* GaF3(01-12) at its fivefold site, reaction Ga(C2H5)2* + F* + Zn(C2H5)2(g) → Ga(C2H5)3* + ZnF(C2H5)(g) at a top Ga atom (originally bonded to 5 F), 2.01 nm² supercell: ωB97M-V//r2SCAN+rVV10 (remark: not checked against measurements; a state may be metastable) reaction energy of the ligand's uptake 0.53 eV
* a shorted capacitor of polar (Pca21) Hf0.5Zr0.5O2 (111) between Ru(0001) electrodes, 6 cation planes thick, ordered alloy, hcp Ru strained to fit the film, abrupt single-domain model, polarization counted from cubic fluorite, with Hf in place of all the outermost cations at its top interface, polarized toward the top interface, planes counted from the interface that the polarization points away from: r2SCAN+rVV10 (remark: not checked against measurements) density of states at the Fermi level in cation plane 1 0.093 per eV per cation, density of states at the Fermi level in cation plane 2 0.0054 per eV per cation, density of states at the Fermi level in cation plane 3 0.00026 per eV per cation, density of states at the Fermi level in cation plane 4 0.00031 per eV per cation, density of states at the Fermi level in cation plane 5 0.0057 per eV per cation, density of states at the Fermi level in cation plane 6 0.13 per eV per cation
* reaction Si2Cl6* → 2 SiCl3* on Si-terminated C54-TiSi2(111) precovered with 3.3 (Cp) per nm², supercell area of 1.82 nm²: optB88-vdW//rev-vdW-DF2 (remark: the same calculation in rev-vdW-DF2 missed its lab check on clean surfaces' barriers; only an estimate, as no saddle converged) activation barrier from the adsorbed reactant 2.21 eV, energy of the transition state relative to the gas-phase reactant 1.40 eV
* diamond (carbon), Al-vacancy complex, charge -2, spin 1/2, about C2h symmetry, nucleus: C with 3 C at 1.50 to 1.52 Å and 1 Al at 2.02 Å, with the most spin, mean of 4 alike: DD-PBE0 on HSE06 geometries isotropic ¹³C hyperfine coupling a 75.1 MHz, axial ¹³C hyperfine coupling b (A∥ = a + 2b) 20.5 MHz, net spin on the atom (in its Voronoi cell) 0.179 electrons
* dissociation of adsorbed CH3CH2OH into adsorbed CH3CHOH and H on Cl-precovered Ir(111) (7.8 Cl atoms per nm²), supercell area of 1.03 nm²: RPBE//rev-vdW-DF2 (remark: the layer rearranges into a higher form than its reference, and a lower one may exist; the search may have missed a lower arrangement of the layer; the barrier may be too low, as DFT didn't follow the whole path; the reactant is unbound in this method, so this means little; the top lies below the separated reactants or products) activation barrier from the adsorbed reactant 0.97 eV
* PH2* → PH* + H* on the Mo/Si-terminated (110) surface of tetragonal MoSi2: harmonic transition-state theory on r2SCAN+rVV10//rev-vdW-DF2 (remark: the same calculation in rev-vdW-DF2 missed its lab check on barriers; the saddle is mainly another motion than the bond's breaking) log10 of the forward rate constant in s⁻¹ (200 °C) 7.2, log10 of the forward rate constant in s⁻¹ (300 °C) 8.3, log10 of the forward rate constant in s⁻¹ (400 °C) 9.1, log10 of the backward rate constant in s⁻¹ (300 °C, per site at unit coverages) 3.6
* ligand substitution in aqueous medium ([Pt(OH)4(H2O)2] + C2H8N2 ⇄ [Pt(C2H8N2)(OH)4] + 2 H2O), ligand, in any protonation state: ethylenediamine: DLPNO-CCSD(T)/CBS//B3LYP-D4 plus ωB97M-V/SMD solvation with no outer waters (remark: not checked against measurements, and ωB97M-V/SMD's mean absolute error on binding constants is 9.3 log units) log10 of the equilibrium constant at 25 °C 32.2
* reaction SiH2Cl2* → SiHCl2* + H* on Si-terminated IrSi(011) (axes b < a < c) precovered with 7.6 Si per nm², supercell area of 1.57 nm²: RPBE//rev-vdW-DF2 (remark: not checked against measurements; a pose with a barely broken bond is lower; an adsorbed state may be short-lived) reaction energy (each species adsorbed separately) -0.90 eV
* a shorted capacitor of tetragonal (P4mm) PbTiO3 (001) between Au(001) electrodes, 17 cation planes thick, ending in PbO, fcc Au strained to fit the film, abrupt single-domain model, at the interface that the polarization points away from: r2SCAN+rVV10 (remark: not checked against measurements; the electrode is strained by up to 5.7%) distance from the film's outermost cations to the electrode's first plane 2.69 Å, buckling of the electrode's first plane 0.32 Å, Bader charge of the nearer half of the electrode 0.94 e/nm², mean Bader charge of the film's outermost O -1.15 e, greatest height of the film's O beyond its outermost cations 0.35 Å
* Pt(111) (clean surface), ordered monolayer of the phosphonic acid C6H7O3P (R-PO(OH)2 → RPO3* + H2, R = phenyl), 3.75 × 10¹⁴ molecules/cm², 1 per cell: rev-vdW-DF2 (remark: not checked against measurements) reaction energy per molecule (from the uncoated surface and the gas, negative if favourable) -0.14 eV, reaction energy per area (from the uncoated surface and the gas, negative if favourable) -0.5 eV/nm², work function of the uncoated surface 5.99 eV
* amorphous HfO2 surface with 6.7 OH groups per nm², band of the Hf-Cl stretch of Cl bonded to Hf (the lower in wavenumber of 2 such; one mode per cell) at the reacting site after the step O-HfCl3* + H2O → O-HfCl2(OH)* + HCl (earlier: HfCl4 binds at O-H and loses Cl as HCl), 1.2 nm² surface cell: DFT-PBEsol (remark: such values missed their lab check in r2SCAN+rVV10; one small patch, and a learned potential made the glass; the product may have lower forms; less sure, as it couples to atoms that were held) harmonic wavenumber 304 cm-1
* adsorbate-free Au (111) facet, surface Au atom (bonded to 9 Au, and to Al of the adsorbate; 0.1 Å above the adsorbate-free surface's top heavy atom; one of 2 alike) beside the adsorbed product of the step AlMe3 → AlMe2* + Me*, surface concentration Γ = 0.86 nm⁻²: PBEsol ΔSCF on r2SCAN+rVV10 geometries (remark: its lab check passed, but had no case like this; the real surface's full reconstruction is left out; the product may have lower forms) core-level Au 4f7/2 binding energy (from the Fermi level, calibrated to one measured line) 83.94 eV, core-level Au 4f7/2 binding-energy shift (relative to the substrate's own line) -0.01 eV
* F/H-terminated AlN(10-10) (one F per surface Al, one H per surface N), etch step *Al + *NH2 + HBr(g) → *Al-Br + NH3(g) (HBr turning NH2 into NH3; once the site has reacted with 1 HBr), cell area 0.93 nm²: HSE06-D3(BJ)//r2SCAN+rVV10 (remark: the reference surface relaxed to a lower form; the saddle covers only a later part of the step) calculated gap of the thin slab with its surface states (at the transition state) 4.56 eV
* unsupported (001) nanosheet comprising 6 cationic layers of antipolar Pbca-HfO2, indexed on a 10.0 × 5.2 × 5.0 Å cell, bare, doped with 1 Al for Hf and 1 interstitial H per 52 Å² cell, dopants in the middle layers: r2SCAN+rVV10 (remark: not checked against measurements; the k-mesh can miss a band edge) ionisation energy (face with the higher vacuum level) 7.09 eV, ionisation energy (face with the lower vacuum level) 6.21 eV, electron affinity (face with the higher vacuum level) 3.09 eV, electron affinity (face with the lower vacuum level) 2.21 eV, calculated band gap (counting any surface states) 3.99 eV
* (0001)-oriented wurtzite-phase ZnO, surface-hydroxylated to 5.6 bridging OH groups/nm², C atom (in C3H9Si; bonded to 3 H and Si; one of 3 alike) of reacted SiHMe3 (split into C3H9Si (on O) and H (on Zn)), surface concentration Γ = 0.92 nm⁻²: r2SCAN ΔSCF on r2SCAN+rVV10 geometries (remark: not checked against measurements; the slab has an unscreened polarization field; other products may be lower) core-level C 1s binding-energy shift (relative to C bonded to 3 H and Si in gaseous SiHMe3) -2.68 eV, initial-state part of the C 1s shift (relative to C bonded to 3 H and Si in gaseous SiHMe3) -1.73 eV, final-state (screening) part of the C 1s shift (relative to C bonded to 3 H and Si in gaseous SiHMe3) -0.95 eV
* bare amorphous Al2O3, surface O atom (bonded to 2 Al, and to W of the adsorbate; 0.1 Å above the adsorbate-free surface's top heavy atom) beside intact adsorbed WF6, coverage 0.90 per nm²: r2SCAN on r2SCAN+rVV10 geometries (remark: one small patch, and a learned potential made the glass; partly dissociated, with a bond stretched by over 18%; at best metastable, as a reacted form is lower) Bader charge of O (ground state) -1.33 e, Bader charge of O (with the core hole, counting its charge) -0.81 e
* half-cell reaction [Sn(C6H4O2)(OH)4]²⁻(aq) + 2 H⁺(aq) + 2 e⁻ ⇌ [Sn(C6H4O2)(OH)2]²⁻(aq) + 2 H2O in water, ligand, in any protonation state: catecholate: ωB97M-V/SMD//B3LYP-D4 with 12 explicit outer waters (remark: the method's mean absolute error on like measurements is 0.19 V) standard reduction potential vs SHE -0.23 V
* gaseous Zn(C2H5)2: PBE0-D3(BJ) dipole moment 0.15 D, HOMO energy -6.54 eV, calculated HOMO-LUMO gap 6.21 eV, zero-point energy 337.9 kJ/mol, standard entropy at 298 K 376 J/(mol K)
* the gas-phase dissociation In(OH)(Me-amd)2⁺ → In(Me-amd)2 + OH⁺, Me-amd: N,N'-dimethylacetamidinato: ωB97M-V//ωB97X-D3(BJ) (remark: not checked against measurements) dissociation energy at 0 K 9.91 eV
* niobium trialuminide in I4/mmm, He at an interstitial site, He(g) → He at the minimum-energy site, 5 Al in its coordination shell: r2SCAN+rVV10 on rescaled r2SCAN geometries (remark: not checked against measurements) solution energy (without zero-point energy) 3.88 eV, solution energy (with zero-point energy from r2SCAN) 3.99 eV
* reaction 3 Zn(C2H5)2(g) + MoOCl3(g) → Mo(s) + 3 Zn(C2H5)Cl(g) + 5/2 C2H4(g) + CO(g) + 5/2 H2(g): ωB97M-V with measured sublimation enthalpies (remark: this method missed its lab check) reaction enthalpy at 298 K -0.57 eV
* wurtzite gallium nitride in P63mc, Ni at an interstitial site, charge 0, atom: Ga with 3 N at 1.87 to 2.27 Å and 1 Ni at 2.08 Å, 2.1 Å from the defect: PBEsol ΔSCF on r2SCAN geometries (remark: such values missed their lab check, which had only other elements) core-level Ga 2p binding-energy shift (relative to the perfect crystal) 0.07 eV
* hexagonal germania, defect pair of P replacing Ge and Hf replacing Ge, charge 0, spin 1/2, about C1 symmetry, nucleus: P with 4 O at 1.53 to 1.56 Å, part of the defect, 3.55 Å from the atom with the most spin: r2SCAN on HSE06 geometries (remark: this charge is never the stable one) net spin on the atom (in its Voronoi cell) 0.002 electrons
* amorphous Ga-Zn oxide (Ga:Zn = 1:5), Zn atom (bonded to 4 O; 3.80 Å from the defect) at an O vacancy holding one H (charge +1; as H on metal; the missing O was bonded to 2 Ga and 1 Zn; nearest metals Ga at 1.9 Å, Ga at 2.0 Å, Zn at 2.6 Å, Zn at 3.0 Å and Zn at 3.4 Å): DFT-r2SCAN (remark: such values missed their lab check; a learned potential made the glass) quadrupole coupling C_Q of ⁶⁷Zn -7.9 MHz, field-gradient asymmetry η 0.81
* gas-phase silylation reaction SiF4 + SiHCl3 → SiCl3SiF3 + HF: ωB97M-V//ωB97X-D3(BJ) Eckart tunneling factor at the highest transition state (100 °C) 2.5, Eckart tunneling factor at the highest transition state (200 °C) 1.7, Eckart tunneling factor at the highest transition state (300 °C) 1.4, Eckart tunneling factor at the highest transition state (400 °C) 1.3
* wurtzite CdSe (P63mc) with Cl on 6.25% of the Se sites (1.1×10²¹ cm⁻³), periodic array of neutral dopants, at the undoped r2SCAN+rVV10 lattice, no spin-orbit coupling: HSE06 on r2SCAN geometries (remark: this method missed its lab check) optical effective mass along c (undoped host with as many electrons in rigid bands) 0.422 m_e, optical effective mass perpendicular to c (undoped host with as many electrons in rigid bands) 0.454 m_e
* h-boron nitride in P63/mmc, defect pair of N on the B site and Al replacing B, using measured cell parameters, net charge +2: DFT-r2SCAN (remark: such values missed their lab check, which had only other elements) initial-state B 1s binding-energy shift from the perfect crystal (one atom 2.2 Å from the defect's centre) 2.21 eV, initial-state B 1s binding-energy shift from the perfect crystal (one atom 2.3 Å from the defect's centre) 2.64 eV, initial-state B 1s binding-energy shift from the perfect crystal (mean over 2 atoms 3.1 Å from the defect's centre) 1.19 eV, initial-state B 1s binding-energy shift from the perfect crystal (one atom 3.4 Å from the defect's centre) 1.02 eV, initial-state B 1s binding-energy shift from the perfect crystal (one atom 3.7 Å from the defect's centre, the lower in value of 2 sorts there) 2.44 eV, initial-state B 1s binding-energy shift from the perfect crystal (one atom 3.7 Å from the defect's centre, the higher in value of 2 sorts there) 2.54 eV
* non-crystalline In–Ga–Zn oxide with [In]:[Ga]:[Zn] = 2:3:1, O atom (bonded to 3 In and 1 Ga; 3.56 Å from the defect) at an O vacancy (charge 0; the missing O was bonded to 2 Ga and 1 Zn; nearest metals Ga at 1.5 Å, Zn at 1.8 Å, In at 2.5 Å, Ga at 3.0 Å and Zn at 3.2 Å): LAK on r2SCAN geometries (remark: such values missed their lab check; a learned potential made the glass; the sign means little, as η is near 1) quadrupole coupling C_Q of ¹⁷O -2.71 MHz
* aqueous cleavage of the Ge-Ge bond of Ge(OGeH3)3-GeH3 (a cluster model of germanium under its native oxide) by F⁻, 1 M etchant, 3 more waters treated explicitly, associative channel: LC-ωPBE-D3(BJ)/SMD//B3LYP-D4 (remark: this method missed its lab check) Gibbs energy of the reactant complex relative to the separated reactants (25 °C) 36.0 kJ/mol, Gibbs energy of the first transition state relative to the separated reactants (Ge-F forms, 25 °C) 50.3 kJ/mol, Gibbs energy of the first intermediate relative to the separated reactants (adduct, 25 °C) 44.4 kJ/mol, Gibbs energy of the second intermediate relative to the separated reactants (with the bond broken and a new group on the center, 25 °C) 145.4 kJ/mol, Gibbs energy of the third intermediate relative to the separated reactants (with the bond broken and a new group on the center, 25 °C) 136.9 kJ/mol, Gibbs energy of the fourth transition state relative to the separated reactants (H transfer, 25 °C) 137.3 kJ/mol
* polar orthorhombic (Pca21) HfO2 with N on 3.12% of the anion sites and compensating vacancies on 1.56% of the O sites, (001) film at 0% biaxial strain, Hf32O61N2 cell, lowest unconstrained path found for polarization reversal in 32 formula units: HSE06 on r2SCAN+rVV10 geometries (remark: not checked against measurements; the path passes a structure below both polar states) switching barrier 43.2 meV per formula unit
* adsorbate-free Ru (0001) facet, O atom (bonded to C and Si, and to Ru of the surface; one of 2 alike) of intact adsorbed (3-aminopropyl)triethoxysilane, surface concentration Γ = 0.63 nm⁻²: PBEsol ΔSCF on r2SCAN+rVV10 geometries (remark: its lab check passed, but had no case like this) core-level O 1s binding energy (from the Fermi level, calibrated to one measured line) 532.86 eV
* a-Si2N2O bearing 1.7 NH2, 3.4 OH and 3.4 NH per nm², recoil ejection of NH from the surface, COM kick to NH along the outward normal, E_recoil = 10.66 eV, 2 N-Si bonds to slab, group's N at depth 1.94 Å from topmost atom, A_cell = 1.18 nm², T = 0 K, one run: r2SCAN molecular dynamics (remark: a learned potential made the glass) kinetic energy of the NH along the normal (at 4.76 fs) 8.40 eV, kinetic energy of the NH along the normal (at 10.3 fs) 4.37 eV, kinetic energy of the NH along the normal (at 18.48 fs) 1.73 eV, kinetic energy of the NH along the normal (at 30.84 fs) 1.13 eV, kinetic energy of the NH along the normal (at 44.21 fs) 1.01 eV, kinetic energy of the NH along the normal (at 58.4 fs) 0.95 eV